Task: estimate the r2SCAN on HSE06 geometries result for niobium substituting for hafnium paired with silicon substituting for hafnium in baddeleyite-type HfO2 (charge -1, spin 1, about C1 symmetry, nucleus: Nb with 7 O at 2.10 to 2.31 Å, part of the defect and with the most spin) (remark: not checked against measurements).
Answer: quadrupole coupling eQVzz/h of ⁹³Nb -57.3 MHz

Task: estimate the PBEsol on HSE06 geometries result for niobium substituting for tin paired with zinc substituting for tin in rutile SnO2 (charge 0, spin 1/2, about Cs symmetry, nucleus: Nb with 6 O at 1.84 to 2.10 Å, part of the defect, 4.91 Å from the atom with the most spin) (remark: not checked against measurements).
Answer: quadrupole coupling eQVzz/h of ⁹³Nb -31.3 MHz